DFT results

r2SCAN gives O₉P₃Ru (P1̄) a rms displacement at 298 K (O, a) of 0.103 Å, a rms displacement at 298 K (O, b) of 0.100 Å and a rms displacement at 298 K (O, c) of 0.099 Å. r2SCAN predicts that Cu₂MgSe₃SiTe (Cm) has a rms displacement at 298 K (Si, a) of 0.094 Å, a rms displacement at 298 K (Si, b) of 0.096 Å, a rms displacement at 298 K (Si, c) of 0.093 Å, a rms displacement at 298 K (Te, a) of 0.101 Å, a rms displacement at 298 K (Te, b) of 0.106 Å and a rms displacement at 298 K (Te, c) of 0.112 Å. r2SCAN gives FeSi4P4 (P1) a rms displacement at 298 K (Fe, a) of 0.053 Å, a rms displacement at 298 K (Fe, b) of 0.055 Å, a rms displacement at 298 K (Fe, c) of 0.053 Å, a rms displacement at 298 K (Si, a) of 0.067 Å, a rms displacement at 298 K (Si, b) of 0.066 Å and a rms displacement at 298 K (Si, c) of 0.067 Å. r2SCAN predicts that Y(CH₃ON)₂(HCO₂)₃ (C2) has a rms displacement at 298 K (N, a) of 0.214 Å, a rms displacement at 298 K (N, b) of 0.139 Å, a rms displacement at 298 K (N, c) of 0.178 Å, a rms displacement at 298 K (H, a) of 0.286 Å, a rms displacement at 298 K (H, b) of 0.244 Å and a rms displacement at 298 K (H, c) of 0.252 Å.